{"compound": "Be2C3", "space_group": "Pnnm", "system": "under uniaxial strain of +3.6% in the [010] direction", "method": "LDA", "calculated band gap [eV]": 0.8}
{"compound": "TaWTiRu", "space_group": "F-43m", "system": "constrained to the TaWMoRu lattice", "method": "LDA", "calculated band gap [eV]": 0.0}
{"compound": "K2Ca2BiAs", "space_group": "P4mm", "system": "-0.75% equibiaxial strain in (001)", "method": "LDA", "calculated band gap [eV]": 1.3}
{"compound": "Mg5ZnO6", "space_group": "P4/mmm", "system": "+3% biaxial strain in the (001) plane", "method": "LDA", "calculated band gap [eV]": 2.8}
{"compound": "AuNiTe2", "space_group": "R-3m", "method": "PBEsol", "calculated band gap [eV]": 0.0}
{"compound": "Pd2AuAl3", "space_group": "P4/mmm", "method": "PBEsol", "calculated band gap [eV]": 0.0}
{"compound": "Rb3Tl2InO6", "space_group": "C2/m", "system": "on the lattice of Cs3Tl2InO6", "method": "TASK", "calculated band gap [eV]": 1.9}
{"compound": "FeGa2", "space_group": "Fm-3m", "method": "HSE06", "remark": "not the ground state; doubtful", "calculated band gap [eV]": 0.0}
{"compound": "Si3Ge2Sn", "space_group": "P3m1", "system": "under uniaxial strain of -1.6% in the [0001] direction", "method": "SCAN+rVV10", "remark": "doubtful: the gap is so narrow that the bands may be crossed or inverted", "calculated band gap [eV]": 0.1}
{"compound": "Rb2SiF2Cl4", "space_group": "C2/m", "method": "HSE06", "calculated band gap [eV]": 5.9}
{"compound": "C2HgN2", "space_group": "I-42d", "system": "at 2 GPa", "method": "r²SCAN+D3(BJ)", "calculated band gap [eV]": 4.8}
{"compound": "CsK2Au3", "space_group": "P4/mmm", "system": "constrained to the CsRb2Au3 lattice", "method": "HSE06", "calculated band gap [eV]": 0.3}
{"compound": "Ga2S2Te", "space_group": "Cc", "system": "uniaxially strained by +3% along [100], zero transverse strain", "method": "evGW0@PBEsol", "calculated band gap [eV]": 3.0}
{"compound": "Ti3Rh3Ni2B", "space_group": "P-62m", "method": "HSE06", "calculated band gap [eV]": 0.0}
{"compound": "TaCu2Al", "space_group": "P4/mmm", "system": "constrained to the TaRh2Al lattice", "method": "HSE06", "calculated band gap [eV]": 0.0}
{"compound": "Hf2PSe2", "space_group": "R-3m", "method": "HSE06+D3(BJ)", "calculated band gap [eV]": 0.0}